Computed values

formula & symmetry & system & theory & remark & energy relative to bcc [meV atom⁻¹] \\
\hline
lithium & Im-3m & started as I-43d & LDA & doubtful: it includes the strain energy of another functional's geometry & 0.55 \\
body-centered cubic sodium & - & started as I-43d & EAM (force field) & - & 0.00 \\
hcp Rb & P63/mmc & - & PW91 & doubtful: it includes the strain energy of another functional's geometry & 3.88 \\